Computed values

DFT-PBEsol run on ordered PbS0.5Te0.5(11-20) surface in No. 160, film thickness 12.8 Å finished: ionization energy = 4.6 eV
hybrid DFT (HSE06) run on Sr4Sb2N(1 0 0) surface in No. 139, film thickness 10.0 Å finished: density of states within about 0.2 eV of the Fermi level = 0.959 states/eV per atom
MACE-MPA-0+D3(BJ) (machine-learned potential) run on Al2NP(0 1 0) surface in No. 8, film thickness 6.9 Å finished: surface energy = 1.3 J/m²
vdW-DF2 run on Zr3Sr2O8 in No. 12, sulfur-on-oxygen substitution (SO) (site 1 of 3), substituted fraction x = 1/16 (remark: doubtful: it includes the strain energy of another functional's geometry) finished: substitution energy = 3.1 eV
DFT-PBEsol run on SrSc4Zn5, (110) film, about 7 Å thick (on the ordered crystal's own axes), with Ca for the outermost Sr finished: mean distance to the nearest neighbour = 2.837 Å, height between the outermost atoms = 5.668 Å, distance from a replaced site to the nearest atom of the rest of the film = 3.253 Å
r2SCAN+SOC run on rubidium (Rb) in No. 139, (0 0 1)-oriented surface, film thickness 10.7 Å (remark: doubtful) finished: density of states within about 0.2 eV of the Fermi level = 1.104 states/eV per atom
DFT-PBEsol run on scandium fluoride (ScF3) in No. 167 finished: lattice constant a = 5.669 Å, lattice constant c = 13.91 Å
hybrid DFT (HSE06) run on Ca2CuN2 in I4/mmm, neutral Ca interstitial, 25-atom cell (remark: doubtful: the average over energy may be far from the value at the Fermi level itself, and can even change the other way) finished: density of states within about 0.4 eV of the Fermi level = 0.384 states/eV per atom
DFT (r2SCAN) run on Sr3SeTe2(0 0 1) surface in No. 71, film thickness 13.8 Å finished: electron affinity = 2.6 eV
DFT (r2SCAN) run on Ti3Nb3Ge4 in C2 finished: lattice constant a = 9.607 Å, lattice constant b = 9.664 Å, lattice constant c = 3.512 Å
WC run on H4CuBO4Cl in No. 85, aluminum-on-boron substitution (AlB), substituted fraction x = 1/4 (remark: doubtful: it includes the strain energy of another functional's geometry) finished: substitution energy = -0.7 eV
DFT-PBEsol run on ZnLaSi in No. 194, neutral vacancy on the zinc sublattice (VZn), pure-element reservoirs, 24-atom supercell finished: formation energy = 1.7 eV
DFT (r2SCAN) run on MoTa(1 1 0) surface in No. 99, film thickness 4.5 Å finished: work function = 4.5 eV
SCAN run on Y2LuScS6 in C2/m (remark: doubtful: it includes the strain energy of another functional's geometry) finished: formation energy = -2.4 eV per atom
DFT-PBEsol run on spinel zinc gallate in No. 227, rhodium-on-zinc substitution (RhZn), doped with 12.5% rhodium finished: net spin moment of the cell = 3 μB, largest spin moment on one atom = 1.868 μB
hybrid DFT (HSE06) run on Cs2PbF2Cl2 in I4/mmm finished: electron effective mass = 0.56 electron masses
DFT-PBEsol run on Ba2LaRuO6 in P-1 (remark: not the ground state) finished: lattice constant a = 5.962 Å, lattice constant b = 5.969 Å, lattice constant c = 6.013 Å
r2SCAN+rVV10 run on CoIrCaSi2 in No. 119, neutral vacancy on the silicon sublattice (VSi), simulation box of 25 atoms finished: density of states within about 0.4 eV of the Fermi level = 0.489 states/eV per atom
DFT (r2SCAN) run on Ge4Si9C in No. 8 finished: volume = 19 Å³ per atom
DFT-PBEsol run on ReKCl4F2 in No. 139 finished: magnetic moment = 0.2 μB per atom
DFT (r2SCAN) run on La2Pd2Cu in Immm, (100) surface, 6.8 Å film finished: surface energy = 1.1 J/m²
DFT-PBEsol run on clausthalite (lead selenide), tantalum-on-lead substitution (TaPb), substituted fraction x = 1/16 (remark: doubtful: the moment doesn't fit the electron count, so bands are partly filled on this k-mesh) finished: net spin moment of the cell = 1.999 μB, largest spin moment on one atom = 0.717 μB
DFT-PBEsol run on Cr2Ti5C2N5 in No. 160 finished: formation energy = -1.3 eV per atom
LC-ωPBE+SOC run on ordered In0.25Al0.125Ga0.625Te0.5S0.5 in No. 8 finished: theoretical band gap = 4.4 eV